Calculated properties

Task: estimate the MACE-MPA-0 (machine-learned potential) result for Y2ZrSb3 (I4/mmm).
Answer: single-crystal elastic constant C44 25.12 GPa, Hill-averaged Poisson ratio 0.249, speed of sound (longitudinal, polycrystalline) 4.343 km s⁻¹, shear sound speed (polycrystalline) 2.512 km s⁻¹ and Debye temperature from elastic constants 273.4 K

Task: estimate the PBEsol result for SrZn2F6 (P-31m, trigonal) (remark: doubtful).
Answer: orientationally averaged effective hole mass (harmonic average) 4.888 m₀

Q: What does r2SCAN give for CrPt5 (P4/mmm)?
A: The average DOS within approximately ±0.2 eV of the Fermi level is 1.162 states/eV per atom, the spin polarization near the Fermi level is 36.02 % and the largest local spin magnetic moment μ_spin is 2.941 μB.

Q: What does PBEsol give for Li substituting for Mg in MgNi2In (P4/mmm) (1 in 8)?
A: The average DOS within approximately ±0.4 eV of the Fermi level is 0.522 states/eV per atom.

Q: What does HSE06 give for the Ga3BN2P2 (11-20) surface (P3m1, trigonal) (film 6.7 angstroms in thickness) (remark: doubtful: it includes the strain energy of another functional's geometry)?
A: The specific surface energy is 0.4 J m⁻².

Task: estimate the PBEsol+DMFT result for RhCo3N (Pm-3m, cubic).
Answer: largest long-lived d-shell local moment in the paramagnetic state 0.820 μB and largest instantaneous d-shell magnetic moment 1.643 μB

Q: What does vdW-DF3-opt1 give for a gallium substitutional on germanium (Ga_Ge) in GeTe2 (germanium ditelluride) (I-4, tetragonal) (on 1 of 10 sublattice sites)?
A: The computed electronic gap between occupied and empty levels is 0.000 eV.

Q: What does BEEF-vdW give for a neutral palladium-on-gold antisite defect (Pd_Au) in PdAuSnBi (P3m1, trigonal) (36-atom supercell)?
A: The average DOS within approximately ±0.4 eV of the Fermi level is 0.459 states/eV per atom.

Task: estimate the r2SCAN result for a neutral Ag vacancy in NaAgF2 (P63/mmc) (32-atom cell, from the pure elements) (remark: doubtful: it includes the strain energy of another functional's geometry).
Answer: ΔE_f 1.3 eV

Task: estimate the SOGGA result for ZnN6 (C2, monoclinic).
Answer: orientationally averaged effective hole mass (harmonic average) 1.761 m₀

Q: What does HSE06 give for a (110) film of YMnAu4 (about 8 Å thick, with Ag for the outermost Au)?
A: The net magnetization is 0.8 μB/atom.

Task: estimate the PBEsol result for a neutral missing magnesium atom (V_Mg) in Mg3Zr4 (P6_3/m, hexagonal) (28-atom cell, Zr-rich growth conditions).
Answer: ΔE_f 1.8 eV

Q: What does r2SCAN give for Sc2Cu2Hf2AsS7 (P1, triclinic) (near pair) (remark: doubtful)?
A: The energy change ΔE on forming the pair from isolated defects is -0.922 eV.

Q: What does LC-ωPBE give for Zn4STeSe2 (Pm, monoclinic) (remark: doubtful: it includes the strain energy of another functional's geometry)?
A: The mixing energy relative to Zn4STe3 and Zn4SSe3 in the R3m structure is 13.11 meV atom⁻¹.

Q: What does HSE06 give for a neutral tin-on-selenium antisite defect (Sn_Se) (2-fold site) in a sheet of Sn3Se3S (28-atom supercell) (remark: doubtful)?
A: The E_vac − E_CBM is 4.1 eV.

Q: What does MS-PBEl give for a neutral missing chromium atom (V_Cr) in Cr2Co (I4/mmm, tetragonal) (27-atom cell, Co-rich growth conditions) (remark: doubtful: it includes the strain energy of another functional's geometry)?
A: The ΔE_f is 3.0 eV.

Q: What does r2SCAN give for the YCuSTe (010) surface (P2_1/c, monoclinic) (film 7.4 angstroms in thickness)?
A: The E_vac − E_CBM is 4.1 eV.

Q: What does r2SCAN+SOC give for PtCu2Al (I-4m2, tetragonal) (remark: doubtful: it includes the strain energy of another functional's geometry)?
A: The formation energy is -0.5 eV atom⁻¹.

Task: estimate the SG4 result for Ba3Sr3Ta2N6 (Pm, monoclinic) (remark: doubtful).
Answer: orientationally averaged effective hole mass (harmonic average) 1.292 m₀

Q: What does PBEsol give for In4Sn4BiSb3 (P-43m, cubic) (remark: doubtful)?
A: The average DOS within approximately ±0.4 eV of the Fermi level is 0.337 states/eV per atom.

Task: estimate the PBEsol result for an aluminum substitutional on nickel (Al_Ni) in Cr3Si-type V3Ni (on 1 of 8 sublattice sites).
Answer: substitution energy 0.1 eV

Q: What does HISS give for the Sc3Ir2In3 (10-10) surface (P-62m, hexagonal) (film 19.2 angstroms in thickness) (remark: doubtful)?
A: The average DOS within approximately ±0.2 eV of the Fermi level is 0.452 states/eV per atom.

Task: estimate the PBEsol+SOC result for a gallium substitutional on silicon (Ga_Si) in GdRu2Si2 (I4/mmm, tetragonal) (10% Ga doping).
Answer: average DOS within approximately ±0.4 eV of the Fermi level 0.583 states/eV per atom, net spin magnetization integrated over the cell 35.47 μB, largest local spin magnetic moment μ_spin 6.775 μB and magnitude of the largest atomic orbital magnetic moment 0.026 μB

Task: estimate the HSE06 result for the LaCrF6 (001) surface (Fm-3m, cubic) (film 8.4 angstroms in thickness).
Answer: computed bandgap energy 5.2 eV

Task: estimate the PBEsol+DMFT result for neutral interstitial helium (He_i) in Ba2Cu2CoO2S2 (I4/mmm, tetragonal) (36-atom supercell).
Answer: largest long-lived d-shell local moment in the paramagnetic state 2.662 μB and largest instantaneous d-shell magnetic moment 2.722 μB

Task: estimate the PBEsol result for the K3BiO4 (100) surface (P-1, triclinic) (film 12.1 angstroms in thickness).
Answer: E_vac − E_CBM 3.0 eV

Task: estimate the PET-MAD-S 1.6 (machine-learned potential) result for Cu8Li5Zn (C2/m).
Answer: compression modulus 78 GPa

Q: What does r2SCAN+rVV10 give for Ni6HfGe4 (P-6m2, hexagonal)?
A: The average DOS within approximately ±0.4 eV of the Fermi level is 0.476 states/eV per atom.

Task: estimate the PBEsol result for Cr substituting for Zn in Ti2ZnN (P63/mmc) (1 in 8).
Answer: average DOS within approximately ±0.4 eV of the Fermi level 0.613 states/eV per atom, spin polarization near the Fermi level 4.49 %, net spin magnetization integrated over the cell 2.631 μB and largest local spin magnetic moment μ_spin 2.643 μB

Task: estimate the PET-OMAD-S (machine-learned potential) result for Y5Zn (P4/mmm, tetragonal) (remark: without LO-TO splitting).
Answer: highest-frequency Γ mode without LO–TO splitting 144 cm^-1

Task: estimate the SCAN+rVV10 result for a selenium substitutional on phosphorus (Se_P) in Ba2P (Cmce, orthorhombic) (on 1 of 8 sublattice sites) (remark: doubtful: it includes the strain energy of another functional's geometry).
Answer: substitution energy -1.5 eV

Task: estimate the HSE06 result for PdAu4In (C2/m, monoclinic).
Answer: average DOS within approximately ±0.4 eV of the Fermi level 0.259 states/eV per atom